Computed values

gas-phase reaction Ru(chd)(CO)2 + Si(OH)(NH2)3 → RuH(OSi(NH2)3)(chd)(CO)2, second reactant: a molecular model of a silanol on nitride; surface modeled: silicon nitride; chd: 1,3-cyclohexadiene; PBE0-D3(BJ)//ωB97X-D3(BJ) (remark: not checked against measurements; the new group bends back onto the metal, which a surface may not allow); ΔrH(298 K): -36.2 kJ/mol
gaseous PH2(NMe2); PBE0-D3(BJ); shortest P–H bond distance between the central atom and a ligand: 1.420 Å; largest P-H separation between central P and a ligand H: 1.438 Å; P-N bond distance, center to ligand: 1.702 Å; q(P) of the central atom, IAO: 0.35 e; Bader charge of the central P atom: 1.74 e
Ge–Ge bond cleavage in the SiGe cluster model GeH(GeH3)(SiH3)-GeH3 by HF2⁻ in aqueous solution, direct reaction in 1 M etchant without forming an adduct, 3 extra explicit solvent waters; ωB97M-V/SMD//B3LYP-D4 (remark: this method missed its lab check; ωB97M-V's barriers for Ge and SiGe are far above those from measured etch rates); contribution of the gas-phase electronic energy to Δ‡G at T = 25 °C: 63.2 kJ/mol; continuum solvation contribution to ΔG‡ at 25 °C: 43.6 kJ/mol; vibrational zero-point term in the activation Gibbs energy at T = 25 °C: -6.5 kJ/mol; thermal enthalpy correction to ΔG‡ (excluding ZPE) at 25 °C: 5.8 kJ/mol; entropy correction (-TΔS) to the Gibbs activation energy at 25 °C: 42.5 kJ/mol
3-layer stack of WSi2N4 in AbBcBbA BcCaCcB CaAbAaC stacking, stacking sequence read from the bottom up, capital letters denote anions; rev-vdW-DF2 with spin-orbit coupling (remark: not checked against measurements); contribution of layer 2 from the bottom to the conduction band minimum: 0.00 %; contribution of layer 3 from the bottom to the conduction band minimum: 100 %
gaseous Y(SH), name: (sulfanyl)yttrium; B2GP-PLYP-D3(BJ)//ωB97X-D3(BJ) (remark: not checked against measurements; spin-contaminated); EA_adiab: 0.41 eV; vertical detachment energy of the anion: 0.43 eV
an O vacancy near the interface of Al2O3 on As-terminated In0.5Ga0.5As(001), 1.0 Å into the amorphous Al2O3 from interface 1, the upper As-terminated (001) face of In0.5Ga0.5As against Al2O3, total charge +1, reaction: H in the O vacancy → the vacancy + H on a nearby anion; r2SCAN + transition-state theory with a kT/h prefactor (remark: one path at one site in one model; more than one step, with one saddle converged; not checked against measurements); log10 of the forward rate constant (s⁻¹) from the ZPE-corrected barrier at 125 °C: -12.6; log10 of the forward rate constant (s⁻¹) from the ZPE-corrected barrier at 400 °C: -2.0; log10 of the reverse-reaction rate per second with zero-point vibrational energy correction, 125 °C: 9.6; log10 of the reverse-reaction rate per second with zero-point vibrational energy correction, 400 °C: 11.2
Si44N62H26 supercell representing amorphous SiN:H with 20 at% H, reaction Si-H + NH3 → Si-NH2 + H2 of one molecule with one Si-H bond, single representative bond, r = 1.48 Å, attacked Si: r(Si-H) = 1.48 Å, r(Si-N) = 1.73/1.74/1.81 Å, leaving H: bound to 1 Si; r2SCAN on r2SCAN+rVV10 geometries (remark: the same calculation in r2SCAN+rVV10 missed its lab check on reaction energies; the glass is a bond-switching model; includes a lasting rearrangement of the glass); reaction energy E_rxn (w.r.t. the isolated molecule and bare glass, by-product outgassed, negative if downhill): -0.21 eV
prereaction complex for the ligand exchange SiBr4(g) + AlCl3(g) → SiBr3Cl(g) + AlBrCl2(g), singlet state; PBE0-D3(BJ)//ωB97X-D3(BJ) (remark: not checked against measurements); H − H(separated reactants) at 298 K: -37.5 kJ/mol